[DD-PBE0 on HSE06 geometries] 2H-AlN, Os-for-Al substitution, charge +2, spin 1/2, about Cs symmetry, nucleus: Al with 4 N at 1.85 to 1.97 Å, 3.15 Å from the atom with the most spin, mean of 2 alike: quadrupole coupling eQVzz/h of ²⁷Al = 9.60 MHz, net spin on the atom (in its Voronoi cell) = 0.008 electrons